formula, space group, system, functional, net magnetic moment μ [μB/atom]
tetragonal SrNiMnGe2, "I-4m2, No. 119", -1.5% (110) biaxial strain, DFT-LDA, 0.41